[PBEsol] low-cristobalite SiO2(101) (NH2 coverage: 4.9 nm⁻²), band of the bend of NH bonded to two Si (one mode per cell) at the reacting site after the step N-H* + SiMe3(NMe2) → N-SiMe3* + HNMe2, A_cell = 1.6 nm² (remark: such values missed their lab check in r2SCAN+rVV10; one of several forms of this termination; the product may have lower forms): wave number (harmonic) = 1214 1/cm
[r2SCAN] Si, substitutional aluminum paired with carbon in an interstitial position (Al_Si–C_i), charge -1, Cs symmetry, local vibrational mode: the 2nd highest of 3: wave number within the harmonic approximation = 794 1/cm, harmonic wavenumber for a supercell of 64 lattice sites with single-k-point sampling = 770 1/cm, harmonic frequency with ¹³C substituted for ¹²C at the defect C atom = 772 1/cm, ω_harm (²⁸Si → ³⁰Si at one Si 1.75 Å from defect C) = 789 1/cm